| Formula | Space group | System | Theory | Remark | Result | measured |
|---|---|---|---|---|---|---|
| aluminium trifluoride | Pm3̄m, cubic | +3% uniaxial strain along [001], other dimensions held | GW (G0W0@LDA) | - | calculated direct gap E_g,dir 12.92 eV | unstrained AlF3 (R-3c): band gap = 11.0 eV (approximate value) |
| La₄Y₂O₉ | C2/m, monoclinic | +3% biaxial strain in the (001) plane, other dimensions held | LAK | - | calculated direct gap E_g,dir 4.393 eV | - |
| AgInPCl | P3m1, trigonal | +4.5% biaxial strain in the (10-10) plane, other dimensions held | revPBE | - | calculated direct gap E_g,dir 0.496 eV | - |
| RbAgF₃ | Pm3̄m, cubic | started as I4/mcm | PBE+D3(BJ) | doubtful: it includes the strain energy of another functional's geometry | relative total energy (Pm3̄m phase taken as zero) -0.58 meV/atom | - |
| PtNiAs | P4/nmm, tetragonal | - | GGA-PBEsol | - | near-Fermi-level density of states (DOS, window half-width ≈ 0.2 eV) 0.718 states/eV per atom | - |
| Hf₂TeSeS₂ | - | 2D form | GGA-PBEsol | - | EA 5.0 eV | - |
| zinc tin nitride | Pmn2₁, orthorhombic | - | HSE03 | doubtful: it includes the strain energy of another functional's geometry | total-energy difference E − E(ordered Pna21) 105.8 meV/atom | - |
| Sn3GeO8 | P2 | - | GGA-PBEsol | doubtful | hole effective mass (harmonic mean over directions) 2.401 mₑ | - |
| Hf₄ZrSe₁₀ | P3̄m1, trigonal | +1.2% biaxial strain in the (0001) plane | MACE-MPA-0+D3(BJ) (machine-learned potential) | - | average volume per atom 25 Å3/atom | - |
| GeCPb6 | Cm | - | BLYP | - | calculated E_gap 0.0 eV | - |
| hafnium zirconate | P4̄m2, tetragonal | -2% biaxial strain in the (001) plane | rev-vdW-DF2 | - | calculated E_gap 4.4 eV | - |
| AlB3N4 | Imm2 | - | r²SCAN+D3(BJ) | - | formation energy per atom -1.0 eV per atom | - |